- H-terminated Ge(001)-(2×1), neutral N atom on Ge's site, 1.28 nm² cell: rev-vdW-DF2//r²SCAN+rVV10 (remark: r2SCAN+rVV10 missed its lab check; includes a rearrangement of the surface; may include the trapping of the dopant's carrier) segregation energy from layer 9 to layer 3 (between dimer rows), negative if favorable 0.46 eV, segregation energy from layer 9 to layer 4 (between dimer rows), negative if favorable 0.35 eV